Simulation summary

At the LAK on r2SCAN geometries level, an O atom (bonded to 2 Ga and 1 Zn; 2.74 Å from the defect) at an O vacancy holding one H (charge +1; as H on metal; the missing O was bonded to 2 In and 1 Ga; nearest metals Ga at 1.9 Å, In at 2.1 Å, In at 2.5 Å, Ga at 3.3 Å and In at 3.7 Å) in InGaZnO4 (amorphous, low density, 4.75 g/cm³) (remark: such values missed their lab check; a learned potential made the glass) shows a ¹⁷O quadrupole coupling constant (C_Q) of 5.01 MHz.